{"compound": "tetragonal In₂TeSe₄", "space_group": "I4/m", "system": "(110) surface plane", "method": "r2SCAN+rVV10", "ionization energy [eV]": 5.59}
{"compound": "chalcopyrite ZnSiP2", "space_group": "I-42d", "method": "G0W0@r2SCAN, before the exciton", "calculated band gap by G0W0, before the exciton [eV]": 2.14}